{"formula": "cubic CoSbZn", "sg": "F-43m, no. 216", "xc": "DFT (LDA)", "density of states N(E) averaged over approximately E_F ± 0.4 eV [states/eV per atom]": 0.759}
{"formula": "Sc2SbBi", "sg": "R-3m", "case": "neutral Sc vacancy, 28-atom cell", "xc": "r2SCAN+SOC", "density of states N(E) averaged over approximately E_F ± 0.4 eV [states/eV per atom]": 0.291}
{"formula": "tetragonal AlPt3", "sg": "P4/mbm, no. 127", "case": "Bi-on-Pt substitution (Bi_{Pt}) (site 3 of 3), 1 in 24", "xc": "LAK", "density of states N(E) averaged over approximately E_F ± 0.4 eV [states/eV per atom]": 0.406}
{"formula": "trigonal CNbTa", "sg": "P3m1, no. 156", "xc": "LAK", "density of states N(E) averaged over approximately E_F ± 0.4 eV [states/eV per atom]": 0.272}
{"formula": "SrCuMnSe3", "sg": "P21/m", "case": "neutral Mn-on-Cu antisite, 24-atom cell", "xc": "EV93", "density of states N(E) averaged over approximately E_F ± 0.4 eV [states/eV per atom]": 0.418, "spin polarization near the Fermi level [%]": 94.67, "total spin moment m_s of the cell [Bohr magnetons]": 22, "maximum spin magnetic moment on a single atom [Bohr magnetons]": 4.103}
{"formula": "YRh3Sn2", "sg": "P6mm", "case": "Bi substituting for Sn, 1 in 12", "xc": "DFT-r2SCAN", "density of states N(E) averaged over approximately E_F ± 0.4 eV [states/eV per atom]": 0.302}
{"formula": "hexagonal B8MgTa3", "sg": "P6/mmm, no. 191", "case": "Ca-on-Mg substitution (Ca_{Mg}), 1 in 4", "xc": "DFT-PBEsol", "density of states N(E) averaged over approximately E_F ± 0.4 eV [states/eV per atom]": 0.231}
{"formula": "SrPt2In3", "sg": "Cmcm", "xc": "DFT-r2SCAN", "density of states N(E) averaged over approximately E_F ± 0.4 eV [states/eV per atom]": 0.336}
{"formula": "Hf3Ge2", "sg": "P4/mbm", "case": "Sn substituting for Hf (4-fold site), 1 in 18", "xc": "DFT-PBEsol", "density of states N(E) averaged over approximately E_F ± 0.4 eV [states/eV per atom]": 0.545}
{"formula": "hexagonal Ba5Bi3", "sg": "P63/mcm, no. 193", "case": "Pb-on-Bi substitution (Pb_{Bi}), 1 in 12", "xc": "DFT-PBEsol", "density of states N(E) averaged over approximately E_F ± 0.4 eV [states/eV per atom]": 0.483}
{"formula": "B2 CoFe", "xc": "DFT-PBEsol", "density of states N(E) averaged over approximately E_F ± 0.4 eV [states/eV per atom]": 0.868, "spin polarization near the Fermi level [%]": -64.78, "maximum spin magnetic moment on a single atom [Bohr magnetons]": 2.736, "measured": "ordered moment = 2.9 μB (for Fe, ordered alloy, neutron diffraction and magnetometer)"}
{"formula": "orthorhombic Ge4Hf3Ti4Zr", "sg": "Amm2, no. 38", "xc": "DFT-PBEsol", "density of states N(E) averaged over approximately E_F ± 0.4 eV [states/eV per atom]": 0.869, "mixing energy relative to HfTiGe and ZrTiGe in the I4/mmm structure [meV atom⁻¹]": 0.410}
{"formula": "hexagonal Cr6P4Zr", "sg": "P-6m2, no. 187", "xc": "AM05", "density of states N(E) averaged over approximately E_F ± 0.4 eV [states/eV per atom]": 1.109}
{"formula": "Zr4AgZn", "sg": "P4/mmm", "case": "neutral Zr vacancy (13-fold site), 24-atom cell", "xc": "r2SCAN+D3(BJ)-ATM+SOC", "density of states N(E) averaged over approximately E_F ± 0.4 eV [states/eV per atom]": 0.756}
{"formula": "rhombohedral Al4C6Hf2Zr", "sg": "R-3m, no. 166", "case": "neutral Zr-on-Hf antisite (Zr_{Hf}), 52-atom cell", "xc": "SG4", "remark": "doubtful", "density of states N(E) averaged over approximately E_F ± 0.4 eV [states/eV per atom]": 0.138}
{"formula": "gamma-Nb4N3", "sg": "I4/mmm", "case": "Ta substituting for Nb (5-fold site), 1 in 20", "xc": "DFT-HSE06", "density of states N(E) averaged over approximately E_F ± 0.4 eV [states/eV per atom]": 0.313}
{"formula": "Ti7VSi8", "sg": "Pmmm", "xc": "SCAN+rVV10", "density of states N(E) averaged over approximately E_F ± 0.4 eV [states/eV per atom]": 0.584}
{"formula": "Sr5InGa5", "sg": "P-6m2", "case": "neutral Ga interstitial, 33-atom cell", "xc": "DFT-HSE06", "density of states N(E) averaged over approximately E_F ± 0.4 eV [states/eV per atom]": 0.368}
{"formula": "ZrNi5Si", "sg": "P4/mmm", "case": "Fe substituting for Ni (12-fold site), 1 in 20", "xc": "HISS", "density of states N(E) averaged over approximately E_F ± 0.4 eV [states/eV per atom]": 0.123}
{"formula": "hexagonal N6Nb3Ta2V", "sg": "P-6m2, no. 187", "xc": "HISS", "density of states N(E) averaged over approximately E_F ± 0.4 eV [states/eV per atom]": 0.156}
{"formula": "AgAl", "sg": "P3m1", "case": "Zn substituting for Al (site 1 of 3), 16.7% Zn", "xc": "LAK", "density of states N(E) averaged over approximately E_F ± 0.4 eV [states/eV per atom]": 0.307}
{"formula": "TiNb2Sb", "sg": "P42/mmc", "case": "neutral Ti-on-Nb antisite, 32-atom cell", "xc": "DFT-r2SCAN", "density of states N(E) averaged over approximately E_F ± 0.4 eV [states/eV per atom]": 1.044}
{"formula": "orthorhombic P4Pd4Zr3", "sg": "Immm, no. 71", "xc": "DFT-HSE06", "density of states N(E) averaged over approximately E_F ± 0.4 eV [states/eV per atom]": 0.258}
{"formula": "tetragonal NbSnZr", "sg": "I4/mmm, no. 139", "xc": "OFR2", "density of states N(E) averaged over approximately E_F ± 0.4 eV [states/eV per atom]": 0.605}